First-principles data

1. rock-salt MgSe (Fm-3m): r2SCAN with spin-orbit coupling r2SCAN k-linear spin-splitting coefficient at the CBM 0.00 eV Å, Rashba-like share of the spin pattern at the bottom of the conduction band (r2SCAN meta-GGA) 0.00 %, r2SCAN VBM valley splitting 0.000 meV
2. tetragonal Al₂CdGeAs₄ (No. 82): r2SCAN with spin-orbit coupling r2SCAN k-linear spin-splitting coefficient at the CBM 0.11 eV Å, Rashba-like share of the spin pattern at the bottom of the conduction band (r2SCAN meta-GGA) 57 %, proportion of conduction band edge spin polarization along one axis, r2SCAN meta-GGA 67 %, overall proportion of CBM spin polarization along one axis from r2SCAN 36 %, r2SCAN VBM valley splitting 0.000 meV